With HSE06 (partly with r2SCAN force constants) + T-matrix and Boltzmann transport, we obtain for S on O's site in β-Ga2O3 (C2/m) (threefold (two octahedral Ga neighbors) O site, charge +2, S relaxed off the site, no free-carrier scattering, 1e20 defects/cm³, averaged over directions) (remark: the same calculation in r2SCAN missed its lab check on dopants that give free carriers; the defect's scattering is probably a little low) a lattice thermal conductivity at 300 K (free paths limited by boundaries to 20 nm) of 4.70 W/(m K), a lattice thermal conductivity at 300 K (free paths limited by boundaries to 100 nm) of 7.15 W/(m K) and a lattice thermal conductivity at 300 K (free paths limited by boundaries to 1000 nm) of 10.7 W/(m K).